| Compound | System | Method | Remark | Result |
|---|---|---|---|---|
| bare copper(111) | dicarbonyl(cyclopentadienyl)(ethyl)ruthenium adsorbed on a full inhibitor layer of aniline (bound by aniline → C6H6N* + ½ H2; 5.4 per nm²), less one molecule per cell,, 1.48 nm² supercell, gas pressure 10 Pa | transition-state theory on r2SCAN+rVV10 | not checked against measurements; with estimated vibrations | lg θeq for molecular adsorption at 250 °C, with no reactions considered -9.4 |
| bare tungsten(110) | reaction Al(iBu)3 → C12H26Al* + H* (by C-H scission; Al(iBu)3 = triisobutylaluminium) at a full inhibitor layer of aniline (bound by aniline → C6H6N* + ½ H2; 2.7 per nm²), 1.48 nm² supercell, gas pressure 10 Pa | transition-state theory on r2SCAN+rVV10 | not checked against measurements; assumes that the H is carried off; with estimated vibrations | log10(net TOF / s⁻¹) at 150 °C, without competing reactions -7.9; log10(net TOF / s⁻¹) at 250 °C, without competing reactions -5.5; log10(net TOF / s⁻¹) at 350 °C, without competing reactions -5.1 |